Simulation summary

CaZn₂ (#194) / DFT (r2SCAN) / Fermi-level density of states: 0.43 per eV per atom